DFT results

wurtzite aluminium nitride, defect pair of a germanium-on-aluminum substitution and a magnesium-on-aluminum substitution, charge +1, spin 1/2, about Cs symmetry, nucleus: Al with 4 N at 1.87 to 1.91 Å, 1.91 Å from the atom with the most spin
functional: DFT-HSE06
e²qQ/h of ²⁷Al: 5.66 MHz
η_Q: 0.17
spin density integrated over the atom's Voronoi cell: -0.003 electrons
atomic s spin population ρ_s (PAW sphere): -0.003 electrons
site-projected net spin of p character (PAW sphere): -0.005 electrons
N_d↑ − N_d↓ in the atom's PAW sphere: 0.004 electrons